Simulation summary

r2SCAN gives BaAuInO4 (space group P4/nmm) a volume of 17.2 Å³ per atom.